1. Sr2CaF6 (space group Immm, no. 71), +1.2% biaxial strain in the (001) plane: PBEsol softest optical mode frequency at q = 0 (negative if unstable) 110.9 cm⁻¹, average ε_∞ 2.292